DFT results

Within r2SCAN, ScSi4B18C in C2/m is found to have a ΔE(VB1–VB2) of 0.00 eV. Cs2AgScI6 in Fm-3m was studied in r²SCAN+rVV10, where its ΔE(VB1–VB2) equals 0.00 eV.